First-principles data

Crystal & Functional & Remark & Result \\
\hline
CCHCHCHCHC* → 2 CHCHC* on Ir(111) & harmonic transition-state theory on optB88-vdW//rev-vdW-DF2 & the same calculation in rev-vdW-DF2 missed its lab check on barriers & log10 of the forward rate constant in s⁻¹ (200 °C) -3.3; log10 of the forward rate constant in s⁻¹ (300 °C) -0.3; log10 of the forward rate constant in s⁻¹ (400 °C) 1.8; log10 of the backward rate constant in s⁻¹ (300 °C, per site at unit coverages) 3.8 \\
the reaction N(CH3)2* → CH3NCH2* + H* on Rh(111) & harmonic transition-state theory on RPBE//rev-vdW-DF2 & - & log10 of the forward rate constant in s⁻¹ (200 °C) 8.4; log10 of the forward rate constant in s⁻¹ (300 °C) 9.2; log10 of the forward rate constant in s⁻¹ (400 °C) 9.8; log10 of the backward rate constant in s⁻¹ (300 °C, per site at unit coverages) 6.6 \\
bond scission of adsorbed SiFCH3 that gives SiCH3* and F* on molybdenum (110) & harmonic transition-state theory on rev-vdW-DF2 & this method missed its lab check on barriers & log10 of the forward rate constant in s⁻¹ (200 °C) 11.1; log10 of the forward rate constant in s⁻¹ (300 °C) 11.4; log10 of the forward rate constant in s⁻¹ (400 °C) 11.7; log10 of the backward rate constant in s⁻¹ (300 °C, per site at unit coverages) 6.1 \\
step from cyclo[C(C(C)(CH2))CHCHCCHCH]* and O* (initial state) to cyclo[C(C(C)(CH))CHCHCCHCH]* and OH* (final state) on the Ru(10-11) facet & harmonic transition-state theory on RPBE//rev-vdW-DF2 & - & log10 of the forward rate constant in s⁻¹ (200 °C, per site at unit coverages) -3.9; log10 of the forward rate constant in s⁻¹ (300 °C, per site at unit coverages) -0.8; log10 of the forward rate constant in s⁻¹ (400 °C, per site at unit coverages) 1.4; log10 of the backward rate constant in s⁻¹ (300 °C, per site at unit coverages) 4.2 \\